Computed values

| compound | system | functional | remark | result |
|---|---|---|---|---|
| Ru (0001), bare | reaction MoO2Cl2 → MoOCl2* + O* at a full inhibitor layer of butanethiol (bound by BuSH → C4H9S* + ½ H2; 5.7 per nm²), less one molecule per cell,, 1.57 nm² periodic slab model | r2SCAN+rVV10 | the inhibitors move aside, over an unknown barrier | reacting Mo···O separation at the transition state 2.05 Å; reacting O···Ru separation at the transition state 2.13 Å |
| amorphous Si3N4 with 4.3×10¹⁴ cm⁻² NH2 and 4.3×10¹⁴ cm⁻² NH | reaction [CH3O3S]* + MoCl5 → Cl* + [CH3O3S]MoCl4 at a full inhibitor layer of methanesulfonic acid (bound by MeSO3H + NH2* → CH3SO3* + NH3; 3.4 per nm²), 1.16 nm² periodic slab model | r2SCAN+rVV10 | one patch of a glass that a learned potential made; the slab has a lower form | reacting Mo···O separation at the transition state 3.61 Å; reacting Cl···Si separation at the transition state 2.55 Å; reacting Mo···Cl separation at the transition state 2.46 Å; reacting O···Si separation at the transition state 1.93 Å |
| amorphous MoO3 with 4.1 OH per nm² (a model of molybdenum's native oxide) | reaction [C2H5O]* + MoCl5 → Cl* + [C2H5O]MoCl4 at a full inhibitor layer of ethanol (bound by EtOH + OH* → C2H5O* + H2O; 3.4 per nm²), less one molecule per cell,, 1.46 nm² cell | r2SCAN+rVV10 | one patch of a glass that a learned potential made | shorter of the two reacting Mo-O distances at the TS 2.06 Å; d_long(Mo-O) of the reacting pairs at the TS 2.09 Å; shorter of the two reacting Cl-Mo distances at the TS 2.36 Å; d_long(Cl-Mo) of the reacting pairs at the TS 3.13 Å |
| amorphous HfO2 surface with an OH density of 6.7 nm⁻² | reaction MoO2Cl2 → MoO2Cl* + Cl* at a full inhibitor layer of butylphosphonic acid (bound by BuPO3H2 + OH* → PC4H10O3* + H2O; 3.3 per nm²), less one molecule per cell,, 1.19 nm² periodic slab model | r2SCAN+rVV10 | one patch of a glass that a learned potential made | reacting Mo···O separation at the transition state 2.24 Å; reacting Cl···Hf separation at the transition state 3.15 Å; reacting Mo···Cl separation at the transition state 2.71 Å |
| amorphous SiO2 surface with an OH density of 4.1 nm⁻² | reaction MoOF4 → MoOF3* + F* at a full inhibitor layer of acetic acid (bound by AcOH + OH* → C2H3O2* + H2O; 3.4 per nm²), less one molecule per cell,, 1.45 nm² periodic slab model | r2SCAN+rVV10 | one patch of a glass that a learned potential made; the slab has a lower form | reacting Mo···O separation at the transition state 1.96 Å; reacting F···Si separation at the transition state 1.65 Å; reacting Mo···F separation at the transition state 2.35 Å; reacting O···Si separation at the transition state 2.22 Å |
| amorphous TiO2 surface with an OH density of 4.1 nm⁻² | reaction MoCl5 → MoCl4* + Cl* at a full inhibitor layer of aniline (bound by aniline + OH* → C6H6N* + H2O; 2.7 per nm²), less one molecule per cell,, 1.46 nm² periodic slab model | r2SCAN+rVV10 | one patch of a glass that a learned potential made | reacting Mo···O separation at the transition state 2.54 Å; reacting Cl···Ti separation at the transition state 2.55 Å; reacting Mo···Cl separation at the transition state 2.48 Å; reacting O···Ti separation at the transition state 1.82 Å |
| amorphous Al2O3 surface with an OH density of 7.2 nm⁻² | reaction [C2H3O2]* + Mo(CO)6 → [C2H3O2]Mo(CO)5* + CO at a full inhibitor layer of acetic acid (bound by AcOH + OH* → C2H3O2* + H2O; 5.4 per nm²), less one molecule per cell,, 1.11 nm² periodic slab model | r2SCAN+rVV10 | one patch of a glass that a learned potential made; the reference layer relaxed to a lower form; the slab has a lower form | reacting Mo···O separation at the transition state 2.61 Å; reacting Mo···C separation at the transition state 2.70 Å |
| W (110), bare | reaction MoO2Cl2 → MoOCl2* + O* at a full inhibitor layer of pyridine (bound by pyridine → C5H4N* + ½ H2; 4.7 per nm²), less one molecule per cell,, 1.48 nm² periodic slab model | r2SCAN+rVV10 | the inhibitors move aside, over an unknown barrier | reacting Mo···O separation at the transition state 2.54 Å; reacting Mo···W separation at the transition state 2.65 Å; reacting O···W separation at the transition state 3.05 Å |
| Mo (110), bare | reaction MoO2Cl2 → MoOCl2* + O* at a full inhibitor layer of butanoic acid (bound by nPrCOOH → C4H7O* + O* + ½ H2; 3.9 per nm²), 1.54 nm² periodic slab model | r2SCAN+rVV10 | the inhibitors move aside, over an unknown barrier | shorter of the two reacting Mo-O distances at the TS 2.10 Å; d_long(Mo-O) of the reacting pairs at the TS 2.53 Å |
| Co (0001), bare | reaction [C2H5O]* + MoO2Cl2 → Cl* + [C2H5O]MoO2Cl at a full inhibitor layer of ethanol (bound by EtOH → C2H5O* + ½ H2; 5.4 per nm²), 1.47 nm² periodic slab model | r2SCAN+rVV10 | - | reacting Mo···O separation at the transition state 2.82 Å; reacting Mo···Cl separation at the transition state 2.43 Å; reacting Cl···Co separation at the transition state 3.47 Å |
| hydroxylated m-ZrO2(-111) slab carrying 4.5 bridging OH per nm² | reaction [C2H3O2]* + MoCl5 → Cl* + [C2H3O2]MoCl4* at a full inhibitor layer of acetic acid (bound by AcOH + OH* → C2H3O2* + H2O; 4.5 per nm²), 1.33 nm² periodic slab model | r2SCAN+rVV10 | an unconfirmed saddle; other bonds change too | reacting Mo···O separation at the transition state 1.98 Å; reacting Cl···Zr separation at the transition state 2.65 Å; reacting Mo···Cl separation at the transition state 3.09 Å; reacting O···Zr separation at the transition state 3.59 Å |
| clean TiN(100) | reaction [C5HF6O2]* + MoO2Cl2 → Cl* + [C5HF6O2]MoO2Cl* at a full inhibitor layer of hexafluoroacetylacetone (enol) (bound by Hhfac → C5HO2F6* + ½ H2; 2.8 per nm²), 1.78 nm² periodic slab model | r2SCAN+rVV10 | its electronic state is in doubt | reacting Mo···O separation at the transition state 2.18 Å; reacting Cl···Ti separation at the transition state 2.34 Å; reacting Mo···Cl separation at the transition state 2.97 Å |